Relaxed structures from a DFT study of B on Ga's site next to interstitial N in GaN (P63mc)

They can include metastable forms, forms that only their symmetry keeps from distorting, and reference structures, such as a clean host or a free molecule. Many lattices were held, and may come from another functional. Learned potentials proposed many of the starting structures, and made any amorphous part.

A supercell with the defect (1 B, 35 Ga and 37 N atoms, charge -1), relaxed in r2SCAN:
73
Lattice="-7.9599 2.7574 5.1846 7.9599 -2.7574 5.1846 4.7759 8.2721 5.1846" pbc="T T T"
N -0.051 1.912 1.961
Ga -1.607 0.935 2.585
Ga 1.53 0.983 2.601
N 6.34 -1.822 4.545
N -1.492 0.897 4.539
N 1.622 0.945 4.549
N 4.775 0.945 4.54
N -3.181 3.654 4.532
N 0.009 3.688 4.564
N 3.232 3.728 4.575
Ga 4.727 -0.918 5.109
Ga -3.078 1.83 5.166
Ga 0.045 1.841 5.213
Ga 6.367 1.847 5.182
Ga 3.198 1.867 5.205
Ga -1.599 4.599 5.187
Ga 1.607 4.611 5.196
Ga 4.846 4.705 5.209
Ga 3.184 7.384 5.203
N 6.057 7.531 7.039
N 4.774 -0.908 7.072
N -3.131 1.852 7.117
N 6.343 1.862 7.135
N 7.982 4.539 7.129
N -1.595 4.599 7.14
N 1.591 4.582 7.147
N -0.017 7.337 7.066
N 3.096 7.37 7.147
N 0.024 1.822 7.171
N 3.157 1.822 7.171
N -4.787 4.591 7.156
N 4.763 4.617 7.157
Ga 7.832 6.508 7.406
Ga 0.013 9.179 7.69
Ga -1.595 0.917 7.788
Ga 4.767 0.909 7.761
Ga 7.94 0.961 7.79
Ga -3.189 3.669 7.773
Ga -0.002 3.667 7.783
Ga 3.184 3.663 7.797
Ga 6.364 3.699 7.773
Ga 9.569 3.677 7.783
Ga -4.764 6.434 7.801
Ga -1.592 6.446 7.762
Ga 1.551 6.425 7.776
Ga 4.687 6.464 7.79
Ga 1.583 0.861 7.861
N 7.924 6.454 9.585
N 0.32 9.009 9.562
N -0.001 3.663 9.735
N 6.356 3.672 9.725
N 9.572 3.683 9.728
N 1.649 6.347 9.728
N -1.582 6.45 9.717
N 4.771 6.41 9.735
N 1.5 0.726 9.848
N 3.186 3.584 9.755
N -3.069 9.37 9.843
Ga 7.957 4.631 10.287
Ga 6.377 7.349 10.323
Ga 3.136 1.71 10.394
Ga -0.027 1.82 10.387
Ga 1.615 4.537 10.386
Ga 4.762 4.575 10.387
Ga 0.05 7.267 10.361
Ga 3.2 7.336 10.383
N -0.567 9.491 10.639
B -1.807 10.225 10.581
N 1.602 4.583 12.34
N 3.209 7.347 12.342
N 6.379 7.346 12.295
N 4.771 4.625 12.355
Ga 4.819 6.475 13.039

A supercell with the defect (1 B, 35 Ga and 37 N atoms, charge -1), relaxed in HSE06:
73
Lattice="-7.9599 2.7574 5.1846 7.9599 -2.7574 5.1846 4.7759 8.2721 5.1846" pbc="T T T"
N -0.05 1.911 1.962
Ga -1.606 0.935 2.585
Ga 1.529 0.98 2.598
N 6.338 -1.821 4.545
N -1.493 0.898 4.54
N 1.62 0.944 4.549
N 4.775 0.944 4.541
N -3.18 3.654 4.533
N 0.009 3.688 4.565
N 3.232 3.728 4.575
Ga 4.726 -0.919 5.112
Ga -3.078 1.83 5.162
Ga 0.044 1.84 5.212
Ga 6.366 1.845 5.182
Ga 3.197 1.866 5.203
Ga -1.598 4.599 5.186
Ga 1.608 4.612 5.195
Ga 4.847 4.705 5.21
Ga 3.184 7.386 5.202
N 6.059 7.53 7.035
N 4.774 -0.909 7.077
N -3.132 1.853 7.114
N 6.345 1.861 7.136
N 7.981 4.539 7.125
N -1.595 4.598 7.141
N 1.591 4.581 7.147
N -0.016 7.336 7.072
N 3.098 7.37 7.148
N 0.023 1.822 7.171
N 3.157 1.821 7.171
N -4.787 4.591 7.158
N 4.763 4.617 7.158
Ga 7.832 6.508 7.389
Ga 0.014 9.178 7.695
Ga -1.597 0.918 7.787
Ga 4.768 0.909 7.762
Ga 7.941 0.959 7.789
Ga -3.19 3.669 7.773
Ga -0.001 3.666 7.782
Ga 3.184 3.662 7.796
Ga 6.365 3.699 7.772
Ga 9.568 3.678 7.782
Ga -4.764 6.436 7.8
Ga -1.591 6.445 7.762
Ga 1.555 6.424 7.774
Ga 4.69 6.465 7.786
Ga 1.582 0.86 7.859
N 7.925 6.454 9.597
N 0.311 9.014 9.572
N -0.001 3.663 9.736
N 6.357 3.672 9.726
N 9.572 3.683 9.729
N 1.65 6.347 9.728
N -1.581 6.448 9.718
N 4.771 6.411 9.734
N 1.498 0.727 9.849
N 3.185 3.586 9.755
N -3.071 9.371 9.845
Ga 7.957 4.631 10.29
Ga 6.378 7.348 10.325
Ga 3.136 1.71 10.395
Ga -0.029 1.819 10.387
Ga 1.614 4.538 10.385
Ga 4.763 4.576 10.385
Ga 0.051 7.266 10.357
Ga 3.201 7.335 10.381
N -0.569 9.492 10.632
B -1.811 10.228 10.581
N 1.602 4.585 12.34
N 3.209 7.348 12.342
N 6.38 7.344 12.299
N 4.772 4.625 12.355
Ga 4.819 6.475 13.038

A supercell with the defect (1 B, 35 Ga and 37 N atoms, charge -1), relaxed in PBEsol:
73
Lattice="-7.9599 2.7574 5.1846 7.9599 -2.7574 5.1846 4.7759 8.2721 5.1846" pbc="T T T"
N -0.052 1.915 1.96
Ga -1.605 0.935 2.583
Ga 1.528 0.983 2.601
N 6.338 -1.82 4.545
N -1.486 0.893 4.536
N 1.624 0.944 4.549
N 4.776 0.944 4.54
N -3.179 3.653 4.531
N 0.009 3.687 4.564
N 3.234 3.729 4.575
Ga 4.725 -0.919 5.112
Ga -3.066 1.829 5.163
Ga 0.048 1.84 5.213
Ga 6.366 1.847 5.182
Ga 3.199 1.868 5.205
Ga -1.598 4.599 5.187
Ga 1.608 4.611 5.196
Ga 4.849 4.709 5.211
Ga 3.181 7.385 5.201
N 6.046 7.538 7.031
N 4.773 -0.91 7.076
N -3.13 1.852 7.112
N 6.342 1.863 7.135
N 7.983 4.537 7.124
N -1.595 4.599 7.139
N 1.591 4.58 7.146
N -0.017 7.338 7.07
N 3.094 7.37 7.146
N 0.024 1.822 7.17
N 3.157 1.822 7.171
N -4.787 4.59 7.157
N 4.763 4.619 7.158
Ga 7.829 6.51 7.395
Ga 0.014 9.178 7.7
Ga -1.596 0.918 7.788
Ga 4.768 0.909 7.762
Ga 7.939 0.963 7.79
Ga -3.189 3.668 7.772
Ga -0.002 3.667 7.782
Ga 3.185 3.662 7.797
Ga 6.365 3.701 7.772
Ga 9.569 3.676 7.782
Ga -4.764 6.434 7.802
Ga -1.593 6.445 7.762
Ga 1.552 6.424 7.773
Ga 4.686 6.466 7.79
Ga 1.582 0.861 7.862
N 7.925 6.454 9.586
N 0.312 9.013 9.581
N -0.001 3.665 9.734
N 6.357 3.672 9.725
N 9.57 3.683 9.728
N 1.656 6.343 9.725
N 4.773 6.409 9.735
N -1.581 6.45 9.716
N 1.495 0.723 9.85
N 3.188 3.58 9.754
N -3.069 9.376 9.845
Ga 7.956 4.632 10.289
Ga 6.38 7.347 10.325
Ga 3.135 1.705 10.396
Ga -0.029 1.823 10.386
Ga 1.617 4.533 10.385
Ga 4.762 4.574 10.387
Ga 0.057 7.256 10.358
Ga 3.203 7.333 10.383
N -0.574 9.495 10.639
B -1.821 10.233 10.58
N 1.603 4.583 12.339
N 3.209 7.347 12.342
N 6.38 7.345 12.298
N 4.77 4.626 12.355
Ga 4.818 6.476 13.04

A supercell with the defect (1 B, 35 Ga and 37 N atoms, charge -1), relaxed in RPBE:
73
Lattice="-7.9599 2.7574 5.1846 7.9599 -2.7574 5.1846 4.7759 8.2721 5.1846" pbc="T T T"
N -0.052 1.917 1.961
Ga -1.607 0.936 2.584
Ga 1.529 0.984 2.601
N 6.338 -1.821 4.546
N -1.485 0.894 4.538
N 1.626 0.945 4.549
N 4.776 0.947 4.541
N -3.18 3.653 4.531
N 0.01 3.688 4.566
N 3.237 3.733 4.578
Ga 4.723 -0.918 5.105
Ga -3.072 1.829 5.167
Ga 0.049 1.841 5.216
Ga 6.367 1.847 5.182
Ga 3.2 1.871 5.207
Ga -1.599 4.598 5.188
Ga 1.609 4.612 5.198
Ga 4.852 4.713 5.209
Ga 3.184 7.385 5.203
N 6.048 7.536 7.026
N 4.773 -0.908 7.068
N -3.132 1.851 7.119
N 6.341 1.864 7.136
N 7.984 4.539 7.133
N -1.595 4.599 7.14
N 1.591 4.581 7.148
N -0.019 7.337 7.062
N 3.092 7.37 7.148
N 0.025 1.821 7.173
N 3.154 1.821 7.173
N -4.787 4.591 7.157
N 4.761 4.618 7.158
Ga 7.826 6.512 7.41
Ga 0.011 9.179 7.688
Ga -1.595 0.916 7.788
Ga 4.767 0.908 7.761
Ga 7.939 0.965 7.792
Ga -3.189 3.669 7.773
Ga -0.002 3.667 7.783
Ga 3.184 3.663 7.799
Ga 6.364 3.702 7.773
Ga 9.572 3.676 7.783
Ga -4.764 6.433 7.804
Ga -1.593 6.446 7.761
Ga 1.547 6.425 7.776
Ga 4.685 6.465 7.79
Ga 1.583 0.859 7.865
N 7.922 6.455 9.572
N 0.321 9.009 9.561
N 0 3.663 9.735
N 6.355 3.671 9.726
N 9.573 3.683 9.729
N 1.653 6.342 9.728
N -1.581 6.45 9.716
N 4.773 6.407 9.735
N 3.187 3.576 9.757
N -3.06 9.381 9.846
N 1.496 0.712 9.851
Ga 7.957 4.633 10.282
Ga 6.378 7.349 10.322
Ga 3.133 1.7 10.395
Ga -0.027 1.821 10.386
Ga 1.617 4.531 10.387
Ga 4.76 4.572 10.389
Ga 0.053 7.262 10.363
Ga 3.201 7.334 10.383
N -0.57 9.489 10.635
B -1.817 10.23 10.576
N 1.603 4.582 12.341
N 3.211 7.346 12.342
N 6.378 7.346 12.292
N 4.769 4.628 12.357
Ga 4.819 6.475 13.043
